HSE06 on r2SCAN geometries predicts that an O atom (bonded to 2 In and 2 Zn; 2.62 Å from the defect) at interstitial H (charge -1; as a hydroxyl; nearest metals Zn at 2.2 Å, In at 2.4 Å, Zn at 2.4 Å, Zn at 2.7 Å and Zn at 3.0 Å) in amorphous In-Ga-Zn-O (In:Ga:Zn = 1:1:2) (remark: such values missed their lab check; a learned potential made the glass; it may ionize in a larger cell; metals trap two of the electrons, and in HSE06 such forms are almost never as stable as charge +1) has an electric quadrupole coupling constant C_Q of the O-17 nucleus of -2.00 MHz.

DD-r2SCAN + one-dimensional multiphonon theory with HSE06 coupling predicts that the C$_{Si}$–Ge$_{Si}$ complex in α-quartz silica (P3$_{2}$21, No. 154) (M$_{tot}$ = 1 μ_B at q = +1, M$_{tot}$ = 0 μ_B at q = 0) (remark: one vibration describes it poorly; the carrier changes its orbital on the way; from an extrapolated curve; near or past the s-wave limit, so it only shows fast capture; such values missed their lab check badly, and real capture can be far faster) has a direct nonradiative multiphonon hole capture cross section at room temperature, initial charge state 0 of 1.5e-14 cm².

r2SCAN+rVV10 gives the reaction Al(tfac)* + F* + Htfac(g) → Al(tfac)2* + HF(g) (tfac = trifluoroacetylacetonate) at a top Al atom (originally bonded to 6 F) on α-AlF3(01-12) at its sixfold site (1.92 nm² cell) (remark: not checked against measurements; a state may be metastable) a reaction energy of the ligand's uptake of 0.01 eV.

transition-state theory with Eckart tunneling on ωB97M-V//ωB97X-D3(BJ) predicts that the gas-phase abstraction Ir(EtCp)(CO)2 + NH2 → Ir(cyclo[C(CHCH3)CHCHCHCH])(CO)2 + NH3 (remark: not checked against measurements) has a log10 k at 100 °C (high-pressure limit, k in cm³ molecule⁻¹ s⁻¹) of -16.0, a log10 k at 200 °C (high-pressure limit, k in cm³ molecule⁻¹ s⁻¹) of -15.5, a log10 k at 300 °C (high-pressure limit, k in cm³ molecule⁻¹ s⁻¹) of -15.1 and a log10 k at 400 °C (high-pressure limit, k in cm³ molecule⁻¹ s⁻¹) of -14.8.

LAK on r2SCAN geometries predicts that an In atom (bonded to 6 O; 3.76 Å from the defect) at an O vacancy (charge +2; the missing O was bonded to 3 In; nearest metals In at 2.1 Å, In at 2.1 Å, In at 2.7 Å, Zn at 3.0 Å and In at 3.8 Å) in amorphous In-Zn oxide (In:Zn = 5:1) (remark: such values missed their lab check, which had only other elements; a learned potential made the glass) has a C_Q(¹¹⁵In) of 337 MHz.

ωB97X-D3(BJ) predicts that the gas-phase abstraction Rh(MeCp)(chd) + Cl → Rh(cyclo[CH2CHCHCHCHCH])(MeCp) + HCl (chd: 1,3-cyclohexadiene) has a d(C-H) for the reacting bond of reactant 1 of 1.11 Å, a MBO(C–H) for the reacting bond in the first reactant of 0.94, a Hirshfeld stockholder charge of the first reactant's rhodium atom of 0.33 e and a C Hirshfeld charge (reaction site, first reactant) of -0.08 e.

one-shot HSE06 on r2SCAN+rVV10 orbitals and geometries predicts that a free-standing (110) film of 6 cation layers cut from rutile (P42/mnm) TiO2 (2×1 cell, bare, doped with 1 Ge for Ti per 38 Å² cell, dopants in the second cation layer) (remark: not checked against measurements; the k-mesh can miss a band edge) has an ionization energy of the surface near the dopants of 8.29 eV and a VBM depth below the far-side vacuum level of 8.32 eV.

r2SCAN molecular dynamics gives one impact of a neutral 35 eV Ar atom on reconstructed adsorbate-free β-Si$_{3}$N$_{4}$(0001) (polar angle 0°, aim offset 0.1 Å from the middle of the largest open gap between the top atoms, incoming line 0.24 Å from N (1.7 Å below top) and 1.54 Å from Si (1.9 Å below top), 0 K substrate) (remark: not checked against measurements; one trajectory, not a mean) a number of broken bonds remaining in the slab of 0.00.

PBEsol on r2SCAN geometries gives palladium diffusing by the vacancy mechanism in Ta$_{2}$AlC (P6$_{3}$/mmc, No. 194) (occupying the Al lattice site, associated with a missing Al atom) (remark: not checked against measurements) a binding energy of the solute–vacancy pair (positive values mean binding) of -0.15 eV.

RPBE//rev-vdW-DF2 gives the reaction AlI3* → AlI2* + I* on Al/Sc-terminated Al3Sc(111) precovered with 8.6 Cl per nm² (1.16 nm² cell) (remark: the saddle has no imaginary mode on a rigid slab; the reactant is unbound in this method, so this means little) an activation energy from the adsorbed reactant of 1.45 eV.

rev-vdW-DF2 gives WF$_{6}$* dissociation to WF$_{5}$* + F* on the (112) face of Si-terminated tetragonal WSi$_{2}$ carrying 4.8 CH$_{3}$ per nm² (surface cell area 1.24 nm²) (remark: this method missed its lab check on clean surfaces' barriers; the layer rearranges into a higher form than its reference, and a lower one may exist; DFT didn't follow the whole path; it binds differently on the clean surface; the clean surface's value is doubtful) a TS energy shift, covered minus clean surface, gas-referenced of 2.16 eV.

RPBE on r2SCAN geometries predicts that the recoil ejection of Ti from the surface of initially bare TiN(100), then modified (added O: 8.4 per nm²) (kick along the outward normal to the Ti atom, which has 1 Ti-N and 4 Ti-O bonds to the surface and lies 0.25 Å below the highest atom, 0.71 nm² cell at 0 K) (remark: not checked against measurements; the free atom's calculated spin isn't the real one's) has an E$_{removal}$ (neutral Ti to infinite separation, unrelaxed) of 16.86 eV.

HSE06 gives a Ga atom (bonded to 3 N at 1.96 to 1.97 Å and 1 Ga at 2.85 Å; 1.9 Å from the defect's centre; 3.7 Å into the GaN from the interface) at an N vacancy (charge 0; spin moment 1 μB; 4.4 Å into the GaN from the interface) in a stack of SiO$_{2}$/GaN(1-100) interface (remark: one small model of the interface) a ground-state IAO charge of Ga of 0.60 e.

r2SCAN gives interstitial H in amorphous In-Sn-Zn oxide (In:Sn:Zn = 3:1:2) (remark: a learned potential made the glass; not checked against measurements; some of its traps are shallow in r2SCAN, and may ionise in a larger cell) a between-site standard deviation of E$_{OH}$ − E$_{hydride}$ (charge state -1, OH adjacent to two trapped electrons) of 0.32 eV.

r2SCAN+rVV10 on rev-vdW-DF2 geometries gives an ordered monolayer of the alcohol C4H10O (R-OH → RO* + ½ H2, R = butyl) on bare Ir(111) substrate (Γ = 4.49 molecules nm⁻², 2/cell) (remark: not checked against measurements; a thicker slab probably binds a little more strongly) an energy of reaction per attached molecule starting from the unfunctionalised substrate and the gas (negative if downhill) of -0.36 eV.

TASK gives the near-interfacial P_Si defect with H incorporated in Si$_{4}$O$_{5}$N$_{2}$-on-Si(001) (Si side of interface 1, d = 7.7 Å) (remark: one site in one model; its depth differs with its charge; the same calculation in HSE06 missed its lab check) a thermodynamic transition level ε(+2/0) relative to the Si valence band maximum of 0.02 eV.

r2SCAN+rVV10//rev-vdW-DF2 predicts that the reaction MoCp(CO)2(NO)* → Mo(cyclo[CCHCHCHCH])(CO)2(NO)* + H* on Mo(110) precovered with 9.1 CO per nm² (surface cell area 1.75 nm²) (remark: the same calculation in rev-vdW-DF2 missed its lab check on clean surfaces' barriers; the barrier may be too high, as the path starts above the reactants' lowest state; the layer rearranges into a higher form than its reference, and a lower one may exist) has a TS energy shift, covered minus clean surface, gas-referenced of 1.81 eV.

r2SCAN + T-matrix and Boltzmann transport predicts that Cr on Ga's site in alpha-Ga2O3 (R-3c) (neutral, 3 unpaired electrons, 1e20 defects/cm³) (remark: this method missed its lab check; leaves out scattering by the defect's spin or reorientation) has an average defect scattering rate of 1.5 THz phonons from mass contrast alone of 0.016 ns⁻¹, an average defect scattering rate of 2 THz phonons from mass contrast alone of 0.053 ns⁻¹, an average defect scattering rate of 3 THz phonons from mass contrast alone of 0.35 ns⁻¹, an average defect scattering rate of 4 THz phonons from mass contrast alone of 2.2 ns⁻¹, an average defect scattering rate of 6 THz phonons from mass contrast alone of 6.9 ns⁻¹ and an average defect scattering rate of 8 THz phonons from mass contrast alone of 10 ns⁻¹.

rev-vdW-DF2 predicts that C diffusion along the coincidence interface of Ir(111) with two sheets of graphene (surface cell ratio 13:16, relative rotation 13.9°, residual graphene strain -0.5% / -0.5%) (remark: the same calculation in r2SCAN missed its lab check; an idealized interface) has an E$_{m}$ of interstitial C along [-101] of 0.89 eV and an E$_{m}$ of interstitial C along [1-21] of 0.89 eV.

r2SCAN predicts that the N$_{i}$–V$_{Al}$ complex in Al$_{3}$Ni (Pnma, No. 62) (Al vacancy at Wyckoff 8d) (remark: not checked against measurements; a lower pair with a displaced host atom isn't counted; only metastable, as the same atoms are lower as a pair) has an E$_{f}$ − E$_{f}$,min for N sites, Al-rich limit bounded by zero native defect formation energy of 2.83 eV, an E$_{f}$ − E$_{f}$,min for N sites, Ni-rich limit bounded by zero native defect formation energy of 1.37 eV and a formation energy relative to the most stable N site, at the midpoint of the chemical potential range of 1.70 eV.

r2SCAN+rVV10 gives the removal of one surface atom as GaF3(g) on GaN(0001), with three F for every four top Ga atoms, after replacing 5.7 N per nm² by 3 F each (1.05 nm² surface cell) (remark: not checked against measurements; a rebuilt layer, which a real surface needn't reach; an upper bound; the polar slab has an unscreened field) an energy cost of removal at the easiest site found, with any ligands abstracted from the surface of 2.27 eV.

r2SCAN+rVV10 gives the reaction O-H* + SnI4 → O-SnI3* + HI (first ligand exchange) on hydroxylated monoclinic HfO2(-111), with 2.3 terminal OH and 2.3 bridging OH per nm² (1.31 nm² cell) a zero-point correction to the activation barrier (from an intermediate) of -0.14 eV, a ΔZPE‡ relative to the separated reactants of -0.13 eV, a ΔZPE of adsorption prior to reaction of 0.03 eV and a zero-point energy correction to the reaction energy (separated reactants to separated products) of -0.15 eV.

LAK on r2SCAN geometries predicts that an O atom (bonded to 2 In and 2 Zn; 2.88 Å from the defect) at an O vacancy with one H 2.6 Å away (charge -1; as H on metal; the missing O was bonded to 2 In and 2 Zn; the metals nearest to the vacant site are In at 1.6 Å, In at 1.9 Å, Zn at 2.6 Å, Zn at 2.7 Å and Zn at 2.9 Å) in amorphous In-Ga-Zn-O (In:Ga:Zn = 5:1:6) (remark: such values missed their lab check; a learned potential made the glass; it may ionize in a larger cell; metals trap two of the electrons, and in HSE06 such forms are almost never as stable as charge +1) has an electric quadrupole coupling constant C_Q of the O-17 nucleus of 1.50 MHz.

PBEsol gives Ca-Hf codoped zincblende Al$_{0.75}$Sc$_{0.25}$N with 4.17% and 4.17% of the cations replaced, respectively (fully relaxed, single Al$_{32}$Sc$_{12}$Hf$_{2}$Ca$_{2}$N$_{48}$ SQS) (remark: not checked against measurements) a cell length a of 4.550 Å.

r2SCAN+rVV10 gives a free-standing (111) slab of polar orthorhombic (Pca21) Hf$_{0.5}$Zr$_{0.5}$O$_{2}$ with 6 cation layers (P ∥ c, Hf/Zr layer-ordered, 1×2 supercell, passivated by 2 OH⁻ on the +P face and 2 H⁺ on the −P face, 2 Y_Hf + 1 V_O per 91 Å², dopants in the top cation layer of the −P face) (remark: this method missed its lab check; includes a lasting rearrangement of the host) an energy of segregation from the film centre (negative if exothermic) of -1.438 eV per Y.

rev-vdW-DF2//r2SCAN+rVV10 predicts that a neutral Te atom on Ge's site in chlorine-passivated germanium (110) surface (1.36 nm² surface cell) (remark: r2SCAN+rVV10 missed its lab check; includes the strain of a crowded layer; the dopant has lost some of that site's bonds) has an E(layer 2) − E(layer 6) of -1.53 eV.

r2SCAN gives an O atom (neighbours Ga at 1.82 Å (which has 4 O), Ga at 1.91 Å (5 O), Ga at 2.01 Å (6 O)) in amorphous Ga-Zn-O with Ga:Zn = 5:1 (quenched sample no. 7, free of defects) (remark: not checked against measurements; a learned potential made the glass) an initial-state O 1s binding energy relative to the average for oxygen in the defect-free film of -0.52 eV.

ωB97M-V//r2SCAN+rVV10 gives the reaction Zr(OH)* + F* + H2O(g) → Zr(OH)2* + HF(g) at a top Zr atom (originally bonded to 6 F) on (100) surface of β-ZrF$_{4}$ (1.54 nm² surface cell) (remark: not checked against measurements) a reaction energy of the ligand's uptake of 0.27 eV.

r2SCAN on r2SCAN+rVV10 geometries gives chlorine-doped 2H-MoS$_{2}$ (P63/mmc) at a doping concentration of 2.3×10²¹ cm⁻³ (6.25% of S sites) (no SOC, bulk layered, periodic neutral dopants at the undoped r2SCAN+rVV10 lattice constants, 3m site) (remark: not checked against measurements; another form is close in energy, and other methods may prefer it; its carriers are neither clearly free nor bound) a spin magnetic moment per dopant atom of 0.64 μB, a magnetisation projected onto the Cl atom of 0.04 μB and a magnetic moment on the nearest neighbors of Cl of 0.63 μB.

binary-encounter-Bethe (BEB) theory on G0W0 levels//ωB97X-D3(BJ) predicts that gaseous AlMe2(CH2SiMe3) (name: dimethyl(trimethylsilylmethyl)aluminium) (remark: not checked against measurements) has a total EI cross section (70 eV) of 26.2 Å², a total EI cross section (100 eV) of 24.9 Å², a total EI cross section (200 eV) of 19.1 Å², a total EI cross section (500 eV) of 10.9 Å² and a total EI cross section (1000 eV) of 6.50 Å².

RPBE//rev-vdW-DF2 gives the dissociation step *CHCCH(CH)O → *CHCHO + *CHC on the (100) facet of Rh an activation energy from the adsorbed reactant of 0.62 eV.

r2SCAN ΔSCF on r2SCAN+rVV10 geometries gives an S atom (in F4S, which has no bond to the surface; bonded to 4 F) of reacted SF6 (split into F4S (with no bond to the surface) and 2 × F (on Si)) on Si(100)-(2×1) with the dangling bond of every dimer atom saturated by one F (adsorbate coverage of 0.85 per nm²) (remark: its lab check passed, but had no case like this; other products may be lower; less sure, as electrons probably drifted into a level that the hole pulls down; a charge-transfer final state, so the main line may lie higher) an E$_{B}$(S 2p3/2) (adsorbate-free surface E$_{vac}$ = 0, calibrated to one experimental line) of 175.50 eV.